Computed values

We ran HSE06 on rhombohedral lead zirconium oxide (space group R3m) and found that its calculated Eg is 4.09 eV.